Hf3TiRu2 (space group Amm2) / GGA-PBEsol / heat of formation: -0.44 eV per atom
AgAuS (space group C2/c) / r2SCAN+D3(BJ) / heat of formation: -0.08 eV per atom
Cl8SrY2 (space group P4/mmm, #123) / vdW-DF-C09 / heat of formation: -2.64 eV per atom
AlInCr2O8 (space group P-3m1) / HSE (remark: doubtful: it includes the strain energy of another functional's geometry) / heat of formation: -1.70 eV per atom